DFT results

crystal, space group, method, volume [Å³/atom]
BaFeIrAs2, #119, DFT-r2SCAN, 21
ZrMn4Si2, #136, DFT-r2SCAN, 14
C9H13F6N2O2PRu, #1, r2SCAN+rVV10, 9
AmB4O7, #31, DFT-r2SCAN, 8
Pt2NiSn, I4/mmm, DFT-r2SCAN, 15
SrAgP2O7, #14, DFT-r2SCAN, 13
RbGdCl4, #2, r2SCAN+rVV10, 28
GdTbO2S, #156, DFT-r2SCAN, 17
GdCuI, #12, r2SCAN+rVV10, 28
Sr2AlSi, #38, DFT-r2SCAN, 31
Ba2BiZnS5, Cmc21, r2SCAN+rVV10, 26
La2RuAu, #123, DFT-r2SCAN, 25